Sc2ZrInB (space group P4/mmm) by r²SCAN => scandium 3d density of states at the Fermi energy per eV per scandium atom 0.26, zirconium 4d density of states at the Fermi energy per eV per zirconium atom 0.37, indium 5s density of states at the Fermi energy per eV per indium atom 0.002, indium 5p density of states at the Fermi energy per eV per indium atom 0.068, boron 2p density of states at the Fermi energy per eV per boron atom 0.21
Mg₁₄ZnBi (space group Amm2) by r²SCAN => zinc 3d density of states at the Fermi energy per eV per zinc atom 0.005, bismuth 6s density of states at the Fermi energy per eV per bismuth atom 0.014, bismuth 6p density of states at the Fermi energy per eV per bismuth atom 0.40
Nb₃Mo₃B₄ (space group Amm2) by r²SCAN => niobium 4d density of states at the Fermi energy per eV per niobium atom 0.45, molybdenum 4d density of states at the Fermi energy per eV per molybdenum atom 0.55, boron 2p density of states at the Fermi energy per eV per boron atom 0.094
La₂SnO₂ (space group I4/mmm) by r²SCAN => lanthanum 5d density of states at the Fermi energy per eV per lanthanum atom 0.16, lanthanum 4f density of states at the Fermi energy per eV per lanthanum atom 0.040, tin 5s density of states at the Fermi energy per eV per tin atom 0.029, tin 5p density of states at the Fermi energy per eV per tin atom 0.95, oxygen 2p density of states at the Fermi energy per eV per oxygen atom 0.045
Ti (space group Fmmm) by r²SCAN => titanium 3d density of states at the Fermi energy per eV per titanium atom 0.91
Ca₂Au₃Zn (space group Pmm2) by r²SCAN => calcium 3d density of states at the Fermi energy per eV per calcium atom 0.40, gold 5d density of states at the Fermi energy per eV per gold atom 0.049, zinc 3d density of states at the Fermi energy per eV per zinc atom 0.005
FeCoGa2 (space group I4/mmm) by r²SCAN => iron 3d density of states at the Fermi energy per eV per iron atom 0.41, cobalt 3d density of states at the Fermi energy per eV per cobalt atom 0.52, gallium 4s density of states at the Fermi energy per eV per gallium atom 0.008, gallium 4p density of states at the Fermi energy per eV per gallium atom 0.087
Y₅Ni₂Pt (space group I4/mcm) by r²SCAN => yttrium 4d density of states at the Fermi energy per eV per yttrium atom 1.10, nickel 3d density of states at the Fermi energy per eV per nickel atom 0.46, platinum 5d density of states at the Fermi energy per eV per platinum atom 0.16
In3Ga4Ge2 (space group P-62m) by r²SCAN => indium 5s density of states at the Fermi energy per eV per indium atom 0.13, indium 5p density of states at the Fermi energy per eV per indium atom 0.16, gallium 4s density of states at the Fermi energy per eV per gallium atom 0.098, gallium 4p density of states at the Fermi energy per eV per gallium atom 0.20, germanium 4s density of states at the Fermi energy per eV per germanium atom 0.054, germanium 4p density of states at the Fermi energy per eV per germanium atom 0.30
Pd₂Pt₅Ag (space group Pbam) by r²SCAN => palladium 4d density of states at the Fermi energy per eV per palladium atom 1.54, platinum 5d density of states at the Fermi energy per eV per platinum atom 1.61, silver 4d density of states at the Fermi energy per eV per silver atom 0.20
La₄AgGeO (space group Cmcm) by r²SCAN => lanthanum 5d density of states at the Fermi energy per eV per lanthanum atom 0.84, lanthanum 4f density of states at the Fermi energy per eV per lanthanum atom 0.10, silver 4d density of states at the Fermi energy per eV per silver atom 0.048, germanium 4s density of states at the Fermi energy per eV per germanium atom 0.009, germanium 4p density of states at the Fermi energy per eV per germanium atom 0.15, oxygen 2p density of states at the Fermi energy per eV per oxygen atom 0.021
WPt₆Cu (space group P4/mmm) by r²SCAN => tungsten 5d density of states at the Fermi energy per eV per tungsten atom 0.57, platinum 5d density of states at the Fermi energy per eV per platinum atom 0.57, copper 3d density of states at the Fermi energy per eV per copper atom 0.23
Hf₄FeCo₃ (space group I4/mmm) by r²SCAN => hafnium 5d density of states at the Fermi energy per eV per hafnium atom 0.42, iron 3d density of states at the Fermi energy per eV per iron atom 0.35, cobalt 3d density of states at the Fermi energy per eV per cobalt atom 0.18
AuSc4Se2S (space group P2/m) by r²SCAN => gold 5d density of states at the Fermi energy per eV per gold atom 0.068, scandium 3d density of states at the Fermi energy per eV per scandium atom 0.92, selenium 4p density of states at the Fermi energy per eV per selenium atom 0.089, sulfur 3p density of states at the Fermi energy per eV per sulfur atom 0.042
MgCu₃Au₄ (space group Pmma) by r²SCAN => copper 3d density of states at the Fermi energy per eV per copper atom 0.11, gold 5d density of states at the Fermi energy per eV per gold atom 0.076
Cu₃TiTe₂Se₂ (space group Cmm2) by r²SCAN => copper 3d density of states at the Fermi energy per eV per copper atom 0.57, titanium 3d density of states at the Fermi energy per eV per titanium atom 0.72, tellurium 5s density of states at the Fermi energy per eV per tellurium atom 0.004, tellurium 5p density of states at the Fermi energy per eV per tellurium atom 0.97, selenium 4p density of states at the Fermi energy per eV per selenium atom 0.56
Sr₂Rh₄IrSb₃ (space group P4̄m2) by r²SCAN => strontium 4d density of states at the Fermi energy per eV per strontium atom 0.31, rhodium 4d density of states at the Fermi energy per eV per rhodium atom 0.62, iridium 5d density of states at the Fermi energy per eV per iridium atom 0.87, antimony 5s density of states at the Fermi energy per eV per antimony atom 0.024, antimony 5p density of states at the Fermi energy per eV per antimony atom 0.36
Sc₉HfZr₂ (space group P4/mmm) by r²SCAN => scandium 3d density of states at the Fermi energy per eV per scandium atom 0.82, hafnium 5d density of states at the Fermi energy per eV per hafnium atom 1.33, zirconium 4d density of states at the Fermi energy per eV per zirconium atom 1.20
ordered LaRh₂Sn₁.₅Ge₀.₅ (space group P4̄m2) by r²SCAN => germanium 4p density of states at the Fermi energy per eV per germanium atom 0.49
Mg₄In₁₅Sn (space group P4/mmm) by r²SCAN => indium 5s density of states at the Fermi energy per eV per indium atom 0.12, indium 5p density of states at the Fermi energy per eV per indium atom 0.28, tin 5s density of states at the Fermi energy per eV per tin atom 0.087, tin 5p density of states at the Fermi energy per eV per tin atom 0.37
CoRhAs (space group P4/nmm) by r²SCAN => cobalt 3d density of states at the Fermi energy per eV per cobalt atom 0.95, rhodium 4d density of states at the Fermi energy per eV per rhodium atom 0.55, arsenic 4s density of states at the Fermi energy per eV per arsenic atom 0.040, arsenic 4p density of states at the Fermi energy per eV per arsenic atom 0.10
Zr₅Ru₆In (space group Immm) by r²SCAN => zirconium 4d density of states at the Fermi energy per eV per zirconium atom 0.12, ruthenium 4d density of states at the Fermi energy per eV per ruthenium atom 0.15, indium 5s density of states at the Fermi energy per eV per indium atom 0.034, indium 5p density of states at the Fermi energy per eV per indium atom 0.20
Hf₃CoAl₃Si₂ (space group P6̄2m) by r²SCAN => hafnium 5d density of states at the Fermi energy per eV per hafnium atom 0.79, cobalt 3d density of states at the Fermi energy per eV per cobalt atom 0.55, aluminum 3p density of states at the Fermi energy per eV per aluminum atom 0.13, silicon 3p density of states at the Fermi energy per eV per silicon atom 0.068
HfTi₂NiPd₃As₄ (space group Pm) by r²SCAN => hafnium 5d density of states at the Fermi energy per eV per hafnium atom 0.16, titanium 3d density of states at the Fermi energy per eV per titanium atom 0.45, nickel 3d density of states at the Fermi energy per eV per nickel atom 0.17, palladium 4d density of states at the Fermi energy per eV per palladium atom 0.076, arsenic 4s density of states at the Fermi energy per eV per arsenic atom 0.004, arsenic 4p density of states at the Fermi energy per eV per arsenic atom 0.069